crystal, case, method, remark, result
reaction Rh(acac)(CO)2* + H* → Rh(CO)2* + Hacac* on Rh(111) precovered with 5.1 H per nm², "1.57 nm² cell, Hacac: acetylacetone (enol), acac: acetylacetonate", harmonic transition-state theory on RPBE//rev-vdW-DF2, "the barrier may be too low, as DFT didn't follow the whole path; DFT didn't follow the whole path; may be too fast, as any rise to the separated fragments isn't counted", "lg(kf/s⁻¹) at 200 °C, site-normalised, unit coverages -2.2; lg(kf/s⁻¹) at 300 °C, site-normalised, unit coverages 0.4; lg(kf/s⁻¹) at 400 °C, site-normalised, unit coverages 2.3"
decomposition of surface-bound AlH₃F to surface-bound AlH₂F and hydrogen adatom on Ru(0001), -, harmonic transition-state theory on rev-vdW-DF2, this method missed its lab check on barriers, "log10 of the forward rate constant in s⁻¹ at 200 °C 12.9; log10 of the forward rate constant in s⁻¹ at 300 °C 13.0; log10 of the forward rate constant in s⁻¹ at 400 °C 13.1; log10 of the reverse rate constant in s⁻¹ at 300 °C, per site at unit coverages 12.9"
the reaction CH2CO* → CH2* + CO* on Ir(111), -, harmonic transition-state theory on rev-vdW-DF2, this method missed its lab check on barriers, "log10 of the forward rate constant in s⁻¹ at 200 °C 9.0; log10 of the forward rate constant in s⁻¹ at 300 °C 9.9; log10 of the forward rate constant in s⁻¹ at 400 °C 10.5; log10 of the reverse rate constant in s⁻¹ at 300 °C, per site at unit coverages 1.1; log10 of the reaction probability per gas-surface collision at 300 °C 0.0"
Mo((CH₃)₃CNH)(NH₃)* → Mo(NH₃)* + (CH₃)₃CNH* on the Mo/N-terminated β-Mo₂N(001) surface, -, harmonic transition-state theory on RPBE//rev-vdW-DF2, -, "log10 of the forward rate constant in s⁻¹ at 200 °C 5.8; log10 of the forward rate constant in s⁻¹ at 300 °C 7.2; log10 of the forward rate constant in s⁻¹ at 400 °C 8.1; log10 of the reverse rate constant in s⁻¹ at 300 °C, per site at unit coverages 10.4"
reaction Ni(CH3CH(CH3)NC(CH3)NC(CH3)CH3)* → Ni* + CH3CH(CH3)NC(CH3)NC(CH3)CH3* on Ni-terminated δ-Ni2Si(100) (axes b < a < c), -, harmonic transition-state theory on r²SCAN+rVV10//rev-vdW-DF2, the same calculation in rev-vdW-DF2 missed its lab check on barriers, "log10 of the forward rate constant in s⁻¹ at 200 °C 8.8; log10 of the forward rate constant in s⁻¹ at 300 °C 9.4; log10 of the forward rate constant in s⁻¹ at 400 °C 9.8; log10 of the reverse rate constant in s⁻¹ at 300 °C, per site at unit coverages 11.3"
decomposition of surface-bound MoO(OH)F₂ to surface-bound MoO₂F₂ and hydrogen adatom on Mo(110), -, harmonic transition-state theory on r²SCAN+rVV10//rev-vdW-DF2, the same calculation in rev-vdW-DF2 missed its lab check on barriers, "log10 of the forward rate constant in s⁻¹ at 200 °C 6.7; log10 of the forward rate constant in s⁻¹ at 300 °C 7.8; log10 of the forward rate constant in s⁻¹ at 400 °C 8.7; log10 of the reverse rate constant in s⁻¹ at 300 °C, per site at unit coverages -2.6"
reaction cyclo[CH(SiCl)CHCHCHCH]* → cyclo[CH(Si)CHCHCHCH]* + Cl* on Si-terminated TiSi(210) (axes b < c < a), -, harmonic transition-state theory on optB88-vdW//rev-vdW-DF2, the same calculation in rev-vdW-DF2 missed its lab check on barriers, "log10 of the forward rate constant in s⁻¹ at 200 °C 10.2; log10 of the forward rate constant in s⁻¹ at 300 °C 10.7; log10 of the forward rate constant in s⁻¹ at 400 °C 11.0; log10 of the reverse rate constant in s⁻¹ at 300 °C, per site at unit coverages 12.1"
CH₃NCH₂(ads) → CH₃NCH(ads) + H(ads) on IrAl(110) with mixed Al/Ir termination, -, harmonic transition-state theory on RPBE//rev-vdW-DF2, the saddle has no imaginary mode on a rigid slab, "log10 of the forward rate constant in s⁻¹ at 200 °C 8.6; log10 of the forward rate constant in s⁻¹ at 300 °C 9.4; log10 of the forward rate constant in s⁻¹ at 400 °C 9.9; log10 of the reverse rate constant in s⁻¹ at 300 °C, per site at unit coverages 2.5; log10 of the reaction probability per gas-surface collision at 300 °C -3.8"
surface reaction TiH(NH)_ads → TiH_ads + NH_ads at the N/Ti-terminated (100) surface of TiN, -, harmonic transition-state theory on r²SCAN+rVV10//rev-vdW-DF2, the same calculation in rev-vdW-DF2 missed its lab check on barriers, "log10 of the forward rate constant in s⁻¹ at 200 °C -13.5; log10 of the forward rate constant in s⁻¹ at 300 °C -8.9; log10 of the forward rate constant in s⁻¹ at 400 °C -5.7; log10 of the reverse rate constant in s⁻¹ at 300 °C, per site at unit coverages 10.9"
"F ligand detachment on Al-terminated RuAl(100) (Al(CH₃CH(CH₂)CH₃)F → Al(CH₃CH(CH₂)CH₃) + F, all species adsorbed)", -, harmonic transition-state theory on optB88-vdW//rev-vdW-DF2, the same calculation in rev-vdW-DF2 missed its lab check on barriers, "log10 of the forward rate constant in s⁻¹ at 200 °C 4.6; log10 of the forward rate constant in s⁻¹ at 300 °C 6.1; log10 of the forward rate constant in s⁻¹ at 400 °C 7.2; log10 of the reverse rate constant in s⁻¹ at 300 °C, per site at unit coverages 11.3"
decomposition of surface-bound CHCHCHCHCHCH to surface-bound CHCHCHCHCHC and hydrogen adatom on Ni(111), -, harmonic transition-state theory on optB88-vdW//rev-vdW-DF2, the same calculation in rev-vdW-DF2 missed its lab check on barriers, "log10 of the forward rate constant in s⁻¹ at 200 °C 7.5; log10 of the forward rate constant in s⁻¹ at 300 °C 8.5; log10 of the forward rate constant in s⁻¹ at 400 °C 9.3; log10 of the reverse rate constant in s⁻¹ at 300 °C, per site at unit coverages 7.9"
the reaction Al(C2H5)(CH3O)* → Al(CH3O)* + C2H5* on Al-terminated Al3Ta(110), -, harmonic transition-state theory on r²SCAN+rVV10//rev-vdW-DF2, the same calculation in rev-vdW-DF2 missed its lab check on barriers, "log10 of the forward rate constant in s⁻¹ at 200 °C 1.4; log10 of the forward rate constant in s⁻¹ at 300 °C 3.3; log10 of the forward rate constant in s⁻¹ at 400 °C 4.6; log10 of the reverse rate constant in s⁻¹ at 300 °C, per site at unit coverages 12.3"
reaction H2* + Br* → HBr* + H* on Si-terminated C49-TiSi2(021) (axes a < c < b), -, harmonic transition-state theory on r²SCAN+rVV10//rev-vdW-DF2, the same calculation in rev-vdW-DF2 missed its lab check on barriers, "lg(kf/s⁻¹) at 200 °C, site-normalised, unit coverages -5.6; lg(kf/s⁻¹) at 300 °C, site-normalised, unit coverages -3.0; lg(kf/s⁻¹) at 400 °C, site-normalised, unit coverages -1.1; log10 of the reverse rate constant in s⁻¹ at 300 °C, per site at unit coverages 8.1"
cyclo[C(CH₂CH₃)(SiCl₂)CHCHCHCH]* → EtCp* + SiCl₂* on Si-terminated NiSi₂(111), -, harmonic transition-state theory on r²SCAN+rVV10//rev-vdW-DF2, the same calculation in rev-vdW-DF2 missed its lab check on barriers, "log10 of the forward rate constant in s⁻¹ at 200 °C -3.2; log10 of the forward rate constant in s⁻¹ at 300 °C -0.3; log10 of the forward rate constant in s⁻¹ at 400 °C 1.8; log10 of the reverse rate constant in s⁻¹ at 300 °C, per site at unit coverages -0.3"
the reaction AlH(N(CH3)3)* → Al(N(CH3)3)* + H* on W(110), -, harmonic transition-state theory on rev-vdW-DF2, this method missed its lab check on barriers, "log10 of the forward rate constant in s⁻¹ at 200 °C 12.6; log10 of the forward rate constant in s⁻¹ at 300 °C 12.7; log10 of the forward rate constant in s⁻¹ at 400 °C 12.8; log10 of the reverse rate constant in s⁻¹ at 300 °C, per site at unit coverages 11.1"
the reaction AlH3Cl* → AlH2Cl* + H* on Al-terminated γ-TiAl(110), -, harmonic transition-state theory on RPBE//rev-vdW-DF2, a bond is so stretched that an adsorbate may be little more than its pieces, "log10 of the forward rate constant in s⁻¹ at 200 °C 11.5; log10 of the forward rate constant in s⁻¹ at 300 °C 11.8; log10 of the forward rate constant in s⁻¹ at 400 °C 12.0; log10 of the reverse rate constant in s⁻¹ at 300 °C, per site at unit coverages 10.1"